DFT results

According to PBEsol, perovskite-phase SrTiO₃ with Bi occupying 4 of the Sr sites and Sc occupying 4 of the Ti sites in 8 formula units (disorder modeled by one SQS, zero external stress, Cc space group, a ≤ b ≤ c in pseudocubic notation) (remark: not checked against measurements; the cell is polar, so this may be a frozen ferroelectric's response; omits the quantum motion that keeps real SrTiO3 non-polar; includes local shifts around the defects) has an ionic dipole moment per unit volume from formal charges of 46.9 μC/cm2.
According to PBEsol, KTaO₃ perovskite ((111) film, +2% equibiaxial in-plane strain, Cm phase, pseudocubic axes labelled so that a ≤ b ≤ c) (remark: not checked against measurements; functionals disagree on how polar it is; the cell is polar, so this may be a frozen ferroelectric's response; the soft mode is very sensitive to the pseudopotentials) has an ionic dipole moment per unit volume from formal charges of 12.2 μC/cm2.
According to LDA, Cd-substituted perovskite BaZrO₃ (1 Cd on Ba sites per 8 formula units) (relaxed to zero stress, space group Pm, pseudocubic lattice a ≤ b ≤ c) (remark: not checked against measurements; the cell is polar, so this may be a frozen ferroelectric's response; includes local shifts around the defects) has an ionic dipole moment per unit volume from formal charges of 10.5 μC/cm2.
At the r²SCAN+rVV10 level, rutile-type TiO₂ with 1 substitutional Er on the Ti sublattice and 1 interstitial H per 16-formula-unit cell (lowest-energy configuration found, relaxed to zero stress, space group P1, parent rutile axes with a ≤ b) (remark: not checked against measurements; the rutile cell can't hold a distortion that may lower it; the cell is polar, so this may be a frozen ferroelectric's response; undoped rutile TiO2 comes out much too soft; includes local shifts around the defects) shows an ionic dipole moment per unit volume from formal charges of 6.7 μC/cm2.
According to PBEsol, SrZrO₃ perovskite (1 Y replacing Zr, 1 H interstitial, 8-f.u. cell) (most favorable arrangement found, cell and ions relaxed, space group P1, referred to pseudo-cubic axes a ≤ b ≤ c) (remark: not checked against measurements; the cell is polar, so this may be a frozen ferroelectric's response; includes local shifts around the defects) has an ionic dipole moment per unit volume from formal charges of 2.2 μC/cm2.
At the r²SCAN+rVV10 level, a (110) superlattice composed of the perovskites SrTiO₃ and SrZrO₃ (2/2 cation-layer sequence, fully relaxed, Pc symmetry, pseudocubic axes ordered a ≤ b) (remark: not checked against measurements; the cell is polar, so this may be a frozen ferroelectric's response; omits the quantum motion that keeps real SrTiO3 non-polar) shows an ionic dipole moment per unit volume from formal charges of 12.7 μC/cm2.
According to LDA, perovskite KNbO3 ((111) film at -2% biaxial strain, space group R3m, pseudocubic axes a ≤ b ≤ c) (remark: not checked against measurements; the cell is polar, so this may be a frozen ferroelectric's response) has an ionic dipole moment per unit volume from formal charges of 18.2 μC/cm2.
At the PBEsol level, BaTiO₃ perovskite ((001) film coherently strained to LaNiO₃, space group P4mm, pseudocubic axes with a ≤ b) (remark: not checked against measurements; the cell is polar, so this may be a frozen ferroelectric's response) shows an ionic dipole moment per unit volume from formal charges of 50.3 μC/cm2.
According to r²SCAN+rVV10, perovskite CaTiO₃ with 2 Nd substituting for Ca and 1 Ca vacancy per 8 formula units (lowest-energy supercell configuration found, free of stress, orthorhombic Pmm2, pseudocubic cell edges a ≤ b ≤ c) (remark: not checked against measurements; the perovskite cell's tilts and polarity may come from its cation order; the cell is polar, so this may be a frozen ferroelectric's response; includes local shifts around the defects) has an ionic dipole moment per unit volume from formal charges of 26.0 μC/cm2.
According to PBEsol, perovskite-phase CaTiO₃ with Nd occupying 2 of the Ca sites and Al occupying 2 of the Ti sites in 8 formula units (one quasi-random supercell, stress: none, space group: Pm, pseudocubic axes: a ≤ b ≤ c) (remark: not checked against measurements; the perovskite cell's tilts and polarity may come from its cation order; the cell is polar, so this may be a frozen ferroelectric's response; includes local shifts around the defects) has an ionic dipole moment per unit volume from formal charges of 3.6 μC/cm2.
According to LDA, perovskite-phase SrTiO₃ with Na occupying 1 of the Sr sites and Ta occupying 1 of the Ti sites in 8 formula units (Cm (No. 8), single SQS cell at zero stress, a ≤ b ≤ c in the pseudocubic setting) (remark: not checked against measurements; the cell is polar, so this may be a frozen ferroelectric's response; its symmetry isn't settled; omits the quantum motion that keeps real SrTiO3 non-polar; includes local shifts around the defects) has an ionic dipole moment per unit volume from formal charges of 10.3 μC/cm2.
According to PBEsol, (B, F) co-doped anatase TiO₂ (1 B_Ti + 1 F_O in 16 f.u.) (minimum-energy configuration among those examined, symmetry P1, at zero applied stress, ideal anatase axes ordered a ≤ b) (remark: not checked against measurements; the cell is polar, so this may be a frozen ferroelectric's response; includes local shifts around the defects) has an ionic dipole moment per unit volume from formal charges of 11.0 μC/cm2.